| formula | system | method | remark | energy of mixing from Bi2Te3 and Bi2S3 as such sheets [meV/atom] |
|---|---|---|---|---|
| Bi4Te3S3 | sheet | HSE06 | doubtful: it includes the strain energy of another functional's geometry | 46.90 |